We ran r2SCAN+rVV10 on Ga6Al2S9 (P3m1) and found that its net moment is 0.0 μB per atom.
When Sr2PdO3 (Immm) is calculated with r2SCAN+rVV10, the energy of formation is -2.3 eV per atom.
When V2CN (P63/mmc) is calculated with DFT-r2SCAN, the bulk modulus is 289 GPa.
We ran DFT-r2SCAN on SiAs (Amm2) and found that its net moment is 0.0 μB per atom.